formula	case	method	remark	quadrupole coupling C_Q of ¹⁷O [MHz]
amorphous InGaZnO4 of low density (5.53 g/cm³)	O atom (bonded to 3 In at 2.07 to 2.22 Å), defect-free, quenched sample 4	LAK on r2SCAN geometries	such values missed their lab check; a learned potential made the glass	3.40